According to DFT-PBEsol, the (001) facet of FeCo₃ [C2/c] (6.1 Å thick) has a surface formation energy of 2.51 J/m^2.

According to WC, a neutral aluminum-on-phosphorus antisite defect (site 1 of 3) in Al₄P₃As [Pm] (32-site supercell) has a total spin moment per cell of 1.999 Bohr magnetons and a maximum local spin moment of 0.576 Bohr magnetons.